First-principles data

Within RPBE, the B–vacancy complex in hexagonal cobalt metal in No. 194 (ferromagnetically ordered) (remark: not checked against measurements) is found to have a log10 of the vacancy concentration per host atom required to trap 50% of the B at 100 °C of -21.2, a log10 of the vacancy concentration per host atom required to trap 50% of the B at 400 °C of -12.6 and a log10 of the vacancy concentration per host atom required to trap 50% of the B at 800 °C of -8.7. Within r²SCAN+rVV10, the etch step (*C)2SiH2 + H(g) → (*C)SiH2• + *CH (H• breaking the Si-C back bond, from the C side; once the site has reacted with 1 H2) on hydrogen-terminated 4H-SiC(0001) with one Si-H bond per top-layer Si atom (simulation box with 0.98 nm² in-plane area) (remark: not checked against measurements; on the hexagonally stacked one of this polytype's two terraces; other bonds change too) is found to have an energy of reaction (infinitely separated reactants to product) of -0.27 eV. Within ωB97M(2)//PBE0-D3(BJ), the gas-phase reaction AlMe3(PH3) → AlMe3 + PH3 (remark: this method missed its lab check) is found to have a bond dissociation enthalpy (BDE) at 298 K of 39.0 kJ mol⁻¹. the gas-phase dissociative ionization e⁻ + AsOF → AsF + O⁺ + 2 e⁻ was studied in CCSD(T)//ωB97X-D3(BJ) (remark: not checked against measurements), where its thermodynamic threshold energy at 0 K equals 19.07 eV. Within HSE06-D3(BJ)//r²SCAN+rVV10, the reaction SiH3CH3(g) → SiH2CH3* + H* (dissociative adsorption; SiH2CH3 goes to the P atom and H to the Si atom) at the two atoms of one dimer (bare Si and bare P) on adsorbate-free Si(001)-(2×1) (slab model with a 2.36 nm² lateral cell) (remark: r2SCAN+rVV10 missed its lab check on barriers; its electronic state is in doubt) is found to have a forward reaction barrier from the adsorbed state of 0.23 eV, an apparent activation energy (TS relative to the separated reactants) of -0.10 eV, a reverse reaction barrier of 1.71 eV and an overall energy barrier (largest rise from any state to a later one) of 0.23 eV. Within ωB97M-V//ωB97X-D3(BJ), the dissociation of HfHF into HfF and H in the gas phase (remark: not checked against measurements; spin-contaminated) is found to have an energy required to break the bond at T = 0 K of 2.64 eV. Within CCSD(T)//ωB97X-D3(BJ), the gas-phase DEA reaction SeCl(NCO) + e⁻ → Se(NCO)⁻ + Cl (remark: not checked against measurements) is found to have a thermodynamic threshold energy at 0 K of -0.17 eV. gaseous Mo(N(CH3)2)Cl3 was studied in ωB97X-D3(BJ), where its electric dipole magnitude equals 5.35 D. Within transition-state theory on rev-vdW-DF2//r²SCAN+rVV10, the reaction Mo(PhEt)2 → C16H19Mo* + H* (by C-H scission; Mo(PhEt)2 = bis(ethylbenzene)molybdenum) at a full inhibitor layer of butylphosphonic acid (bound by BuPO3H2 → PC4H10O3* + ½ H2; 5.9 per nm²) on bare Mo(110) (1.54 nm² cell, gas at 10 Pa) (remark: not checked against measurements; from a constrained structure, not a true saddle; the final products' energy is unknown; the inhibitors move aside, over an unknown barrier; with estimated vibrations) is found to have a log10 of the net turnover frequency in s⁻¹ at 150 °C, neglecting competing reactions of -129.1, a log10 of the net turnover frequency in s⁻¹ at 250 °C, neglecting competing reactions of -104.8 and a log10 of the net turnover frequency in s⁻¹ at 350 °C, neglecting competing reactions of -88.3. Bis(cyclopentadienyl)ruthenium adsorbed on a full inhibitor layer of acetic acid (bound by AcOH + OH* → C2H3O2* + H2O; 3.4 per nm²), less one molecule per cell, on a-SiO2 with an OH site density of 4.1 sites/nm² (in-plane cell area 1.45 nm², pressure of the gas 10 Pa) was studied in transition-state theory on r²SCAN+rVV10 (remark: not checked against measurements; one patch of a glass that a learned potential made; the slab has a lower form; with estimated vibrations), where its lg θ_eq for molecular adsorption at 250 °C, with no reactions considered equals -7.4. Within r²SCAN, interstitial N in C in Fd-3m (charge +1, C2 but nearly C2v symmetry, local vibrational mode: the 2nd highest of 3, mostly of atoms other than the defect's N) is found to have a Δν_harm (¹²C→¹³C, one C at 1.25 Å from defect N) of -29.7 cm⁻¹. Within r²SCAN+rVV10, a free-standing (112) slab of tetragonal (P42/nmc) HfO2 with 8 cation layers (indexing cell 3.6 Å × 3.6 Å × 5.2 Å, H2O uptake of 3 per 36 Å² per side) (remark: not checked against measurements; it may have no barrier to the lower form; some molecules are loosely bound and turn easily; sensitive to the arrangement of H; only metastable) is found to have an abs(E_vac(top face) − E_vac(bottom face)) of 0.00 eV and an ionization potential change ΔI compared with the bare slab (bulk valence band top to vacuum level, both faces averaged) of 0.02 eV. Within r²SCAN+rVV10, Zr-alloyed polar Pca2₁ HfO2 with Zr on 25% of cation sites (zero external stress, random alloy modelled by one Hf24Zr8O64 SQS) is found to have a volume per cation of 33.30 Å3 and an average polar distortion amplitude per anion, measured from the fluorite positions of 0.287 Å. Within PBEsol + Landauer transport, the fcc Cu bicrystal boundary of Σ3 asymmetric tilt type, (11 11 -1)∥(115), tilt axis [1-10] (remark: the same calculation in r2SCAN missed its lab check) is found to have a specific resistance of 0.104 fΩ m², a mean electron reflectivity seen from the (11 11 -1) grain of 12.3 %, a mean electron reflectivity seen from the (115) grain of 9.11 % and a Landauer G/A of 1.029 ×10¹⁵ S/m². Within LAK on r²SCAN geometries, an O atom (bonded to 2 Ga and 1 Zn; 3.32 Å from the defect) at interstitial H (charge +1; as a hydroxyl; nearest metals Ga at 2.5 Å, In at 2.7 Å, In at 2.7 Å, In at 2.8 Å and Zn at 3.1 Å) in InGaZnO4 in a low-density amorphous state at 5.53 g/cm³ (remark: such values missed their lab check; a learned potential made the glass) is found to have a C_Q(¹⁷O) of -4.75 MHz. Within r²SCAN+rVV10, the etch step *Zr + *OH + HCl(g) → *Zr-Cl + H2O(g) (HCl turning OH into H2O) on hydroxylated monoclinic ZrO2(001), with 7.5 bridging OH per nm² (1.07 nm² cell) is found to have a newly formed Zr–Cl bond distance in the product state of 2.55 Å. Al(CH3)2Cl adsorbed on Al-terminated RuAl(100) was studied in optB88-vdW//rev-vdW-DF2 (remark: the same calculation in rev-vdW-DF2 missed its lab check), where its surface binding energy of the adsorbate, E_b (negative if bound) equals -1.79 eV and its reaction energy to form it from solid aluminum and gaseous CH4, HCl and H2 equals -1.86 eV. the reaction GaI(g) → Ga(g) + I(g) was studied in ωB97M-V//ωB97X-D3(BJ) (remark: not checked against measurements), where its energy required to break the bond at T = 0 K equals 3.34 eV. orthorhombic GePdZr in No. 62 (r2SCAN-relaxed structure, b < a < c) was studied in LAK (remark: its Fermi surface is small, so slight doping could change this greatly), where its ballistic-limit conductance per cross-sectional area, current crossing the (111) plane equals 0.0453 ×10¹⁵ S/m². A surface Si atom (bonded to 3 Si, and to O of the adsorbate; 2.0 Å below the adsorbate-free surface's top heavy atom) beside reacted CO2 (turned into C2H3O2 (with CH3 from the slab, on Si)) on CH3-terminated Si(111) (one CH3 per surface Si atom) (at a coverage of 0.87/nm²) was studied in PBEsol ΔSCF on r²SCAN+rVV10 geometries (remark: other products may be lower), where its Si 2p3/2 binding energy (referenced to the vacuum level of the adsorbate-free surface, calibrated to one measured line) equals 104.17 eV and its silicon 2p3/2 core-electron binding energy shift (ΔCEBE) from the same level in the substrate equals 0.97 eV. aqueous [TiO(H2PO4)2(H2O)3] (octahedral, singlet, ligand bound by 2 phosphoryl O, protonated at phosphoryl O ×4; ligand, in any protonation state: phosphate) was studied in ωB97M-V/SMD//B3LYP-D4 with 12 explicit outer waters, where its Σq_IAO(outer H2O) equals 0.38 e. Within ωB97M-V//ωB97X-D3(BJ), the dissociation of SnFBr into SnF and Br in the gas phase (remark: not checked against measurements) is found to have an energy required to break the bond at T = 0 K of 3.38 eV. the aqueous cleavage of the Si-O bond of Si(OH)3-OZr(OH)3 (a cluster model of a silicate of Zr) by water (3 further explicit waters, in pure water, an alternative to the lowest path found, associative path) was studied in PBE0-D3(BJ)/SMD//B3LYP-D4 (remark: this method missed its lab check; the metal has fewer neighbors than in many solids, so may react far more easily than its film; the metal may hold too few waters; forms with a further bridge, which can be much lower, were left out), where its Gibbs free energy of activation ΔG‡ at 25 °C for the greatest climb from the reactants or any previously reached minimum equals 84.9 kJ mol⁻¹. The band of the antisymmetric N-C stretch of CH3 bonded to N (mixed with the rock of CH3 bonded to N; skeletal bend at Ru bonded to N and 9 Ru; one mode per cell) at the reacting site before the step NMe2* + H* → HNMe2 (earlier: HNMe2 dissociates at a bond to H) on pristine Ru(0001) (computational cell 1.0 nm² in area) was studied in r²SCAN+rVV10, where its mean bond distance of the stretching bonds equals 1.463 Å, its k_∥ (Cartesian, interatomic, along the bond) equals 18.4 eV/Å² and its contribution of the assigned motion to the band equals 37 %.